Calculated properties

compound & space group & system & method & remark & result \\
\hline
In2TeS2 & Imm2 & - & PET-OMAD-S (machine-learned potential) & - & shear modulus (Hill average) 7.74 GPa; Young's modulus (Hill average) 20.95 GPa; highest zone-centre vibration of the computed cell 282.2 cm⁻¹; energy of mixing from In2Te3 and In2S3 in the Imm2 structure 11.78 meV/atom \\
SnGe2SeTe2 & P3m1 & neutral Ge-site vacancy (3-fold site), 24-atom cell, from the pure elements & PBEsol & doubtful: it includes the strain energy of another functional's geometry & formation energy 0.81 eV \\
CaZnO2 & P3m1 & Ag atom occupying a Ca lattice site (site 1 of 3), 1 in 12 & vdW-DF-C09 & doubtful: it includes the strain energy of another functional's geometry & substitution energy 6.54 eV \\
In2GaAlN4 & R3m & (11-20) facet, 8.3 Å film & SCAN & doubtful: it includes the strain energy of another functional's geometry & surface energy 1.50 J/m² \\
HfTiGe2Si2 & F222 & (110) facet, 6.4 Å film & PBEsol & - & work function 4.64 eV \\
CaAu2O4 & I4_1/a & - & MACE-MPA-0 (machine-learned potential) & - & formation energy -1.19 eV per atom \\
Pd4Ag5Sn3 & P3m1 & - & PBEsol & - & formation energy -0.24 eV per atom \\
MgCd2ZnO4 & P3m1 & La atom occupying a Mg lattice site, 1 in 4 & PBEsol & - & lattice constant a 3.459 Å; lattice constant c 11.26 Å; mean distance from the doped site to its 4 nearest neighbours 2.261 Å; change in volume per atom 4.305 % \\
MgPbSSe & R3m & - & PET-MAD-S 1.6 (machine-learned potential) & - & bulk modulus 58 GPa \\
brucite MgH2O2 & P-3m1 & sheet, 3 layers & r2SCAN+D3(BJ) & - & height between the outermost atoms 13.20 Å; mean spacing of the layers 4.604 Å \\
HfZr2SiO8 & I-4 & neutral Zr vacancy (4-fold site), 24-atom cell, from the pure elements & LDA & doubtful: it includes the strain energy of another functional's geometry & formation energy 17.26 eV \\
GaBNAs & P3m1 & - & PET-OMat-S (machine-learned potential) & - & volume 13.2 Å³ per atom \\
As4S3Se3 & Cm & two-dimensional structure, 2 layers & LDA & - & electron effective mass 0.16 electron masses \\
YAg2 & I4/mmm & Ta substituting for Y, 1 in 9 & LDA & - & substitution energy 2.62 eV \\
distrontium copper trioxide & Immm & (001) facet, 12.5 Å film & PBEsol+D3(BJ) & - & work function 2.19 eV \\
wurtzite aluminium antimonide & - & (10-10) facet, 3.8 Å film & AM05 & doubtful: it includes the strain energy of another functional's geometry & surface energy 0.48 J/m² \\
YSc5N6 & C2/m & - & PBE & - & volume 12.1 Å³ per atom \\
AgCdSb3 & I4mm & two-dimensional structure, 3 layers & rVV10 & - & mean distance to the nearest neighbour 2.938 Å; height between the outermost atoms 22.68 Å; mean spacing of the layers 8.520 Å \\
NbMo3S8 & Imm2 & N atom occupying a S lattice site (site 4 of 4), 6.25% N & PBE+D3(BJ) & - & lattice constant a 3.178 Å; lattice constant b 23.94 Å; lattice constant c 5.511 Å; mean distance from the doped site to its 3 nearest neighbours 1.997 Å; change in volume per atom -0.418 % \\
wurtzite boron monophosphide & P6_3mc & (10-10) facet, 11.1 Å film & HSEsol & - & electron affinity 4.23 eV \\
BeGePAs & R3m & S atom occupying an As lattice site, 14.3% S & PBEsol & - & lattice constant a 3.731 Å; lattice constant c 18.16 Å; mean distance from the doped site to its 4 nearest neighbours 2.202 Å; change in volume per atom -0.581 % \\
titanium monosilicide & Cmmm & (100) facet, 5.4 Å film & LDA & doubtful & density of states within about 0.2 eV of the Fermi level 0.893 states/eV per atom \\
Co3NiCu & Imm2 & (010) facet, 7.1 Å film & PBE & - & mean distance to the nearest neighbour 2.419 Å; distance between the film's outermost nuclei 5.435 Å; shortest distance between two atoms 2.364 Å \\
Th2SiGeO8 & I-4m2 & - & r²SCAN & - & mean electronic relative permittivity 3.611; long-wavelength refractive index (mean over directions) 1.900; birefringence (extraordinary less ordinary index) 0.066 \\
In2AlN2P & Cm & neutral Al-site vacancy (next to 1 N), 36-atom cell, from the pure elements & PBEsol & - & formation energy 4.91 eV \\
Ga2Al3Sb5 & Cm & - & PBE+D3(BJ) & - & calculated band gap 0.62 eV \\
In9Al2GaSe12 & P31m & - & PBE+D3(BJ) & - & volume 28.0 Å³ per atom \\
LaPt2Si2 & P4/nmm & (100) facet, 4.3 Å film & PBE & - & mean distance to the nearest neighbour 2.545 Å; distance between the film's outermost nuclei 2.424 Å; shortest distance between two atoms 2.404 Å \\
PbHgS2 & R3m & - & r2SCAN+rVV10 & - & calculated widest gap near the Fermi level 1.075 eV; calculated gap between filled and empty levels 1.075 eV \\
boron nitride & P-6m2 & two-dimensional structure, 3 layers & rev-vdW-DF2 & - & lowest optical phonon at the zone centre (negative if imaginary) 20.59 cm⁻¹ \\
α-wolfram & - & (111) facet, 6.4 Å film & PBEsol & - & density of states within about 0.2 eV of the Fermi level 0.933 states/eV per atom \\
TaNbCo4 & F-43m & - & SCAN & - & density of states within about 0.4 eV of the Fermi level 0.914 states/eV per atom; largest spin moment on one atom 1.377 μB \\